Simulation summary

[r2SCAN] Bi7ScV24O72 in C2, monoclinic: formation enthalpy = -2.32 eV per atom
[HSE06+D3] Ag2GeS3 in Cmc2_1, orthorhombic: formation enthalpy = -0.28 eV per atom; vs lab value: formation enthalpy -198 kJ/mol, or -0.342 eV/atom (298 K, EMF)
[r2SCAN+rVV10] AlGePo in P-3m1, trigonal: formation enthalpy = -0.15 eV per atom
[r2SCAN] Cu24Al7Pb in Imm2: formation enthalpy = -0.13 eV per atom